DFT results

compound & space group & functional & result \\
\hline
ZrTi$_2$Te & Cmcm, no. 63 & r²SCAN & resistivity times mean free path along worst axis 30.7 ×10⁻¹⁶ Ω m² \\
VFeB & Pmma, no. 51 & r²SCAN & resistivity times mean free path along worst axis 46.3 ×10⁻¹⁶ Ω m² \\
YbNb(PO$_4$)$_2$ & C2/m, no. 12 & r²SCAN & resistivity times mean free path along worst axis 239 ×10⁻¹⁶ Ω m²; spin polarisation of current 100 % \\
Ti$_3$Cr$_3$Si$_5$ & C2/m, no. 12 & r²SCAN & resistivity times mean free path along worst axis 58.7 ×10⁻¹⁶ Ω m² \\
ScTa$_3$Mn$_8$ & Cm, no. 8 & r²SCAN & resistivity times mean free path along worst axis 49.1 ×10⁻¹⁶ Ω m²; spin polarisation of current 0.0 % \\
HoPtSi & Pnma, no. 62 & r²SCAN & resistivity times mean free path along worst axis 23.9 ×10⁻¹⁶ Ω m² \\
TaNbNi$_4$Ir$_2$ & Amm2, no. 38 & r²SCAN & resistivity times mean free path along worst axis 50.1 ×10⁻¹⁶ Ω m² \\
La2Rh5B4 & Fmmm & r²SCAN & resistivity times mean free path along worst axis 43.3 ×10⁻¹⁶ Ω m² \\
Sr$_2$Pt$_4$Ge$_3$Si & P$\bar{4}$m2, no. 115 & r²SCAN & resistivity times mean free path along worst axis 53.1 ×10⁻¹⁶ Ω m² \\
Ca$_2$Ni$_6$BP & R$\bar{3}$m, no. 166 & r²SCAN & resistivity times mean free path along worst axis 20.2 ×10⁻¹⁶ Ω m² \\
Ta4Nb5V & P4/mmm & r²SCAN & resistivity times mean free path along worst axis 12.3 ×10⁻¹⁶ Ω m² \\
MnIrZn2 & I4/mmm & r²SCAN & resistivity times mean free path along worst axis 11.7 ×10⁻¹⁶ Ω m²; spin polarisation of current 28 % \\
Zr$_2$Cu$_2$SnSiAs$_2$ & P$\bar{4}$m2, no. 115 & r²SCAN & resistivity times mean free path along worst axis 74.8 ×10⁻¹⁶ Ω m² \\
Hf$_4$Ir$_2$Cu$_3$ & P$\bar{3}$m1, no. 164 & r²SCAN & resistivity times mean free path along worst axis 24.0 ×10⁻¹⁶ Ω m² \\
HfAsTe & Immm, no. 71 & r²SCAN & resistivity times mean free path along worst axis 121 ×10⁻¹⁶ Ω m² \\
Hf$_3$Pd$_2$PtGa$_3$ & P$\bar{6}$, no. 174 & r²SCAN & resistivity times mean free path along worst axis 72.0 ×10⁻¹⁶ Ω m² \\